{"compound": "Ag1 F6 K1 Rb1 Rh1", "space_group": "#216", "method": "PET-MAD-S 1.6 (machine-learned potential)", "formation energy per atom [eV/atom]": -2.26}
{"compound": "Ba2 Cu3 O6 Sr1", "space_group": "#12", "system": "(100) in-plane biaxial strain of +0.8%", "method": "DFT (r2SCAN)", "softest optical mode frequency at q = 0 (negative if unstable) [1/cm]": 104.7}
{"compound": "W5Mo4", "space_group": "C2/m", "method": "hybrid DFT (HSE06)", "electronic density of states near the Fermi level (within about 0.2 eV) [states/eV per atom]": 0.358}
{"compound": "tungsten monosulfide", "space_group": "#109", "method": "DFT (r2SCAN)", "V/N [Å3/atom]": 14.4}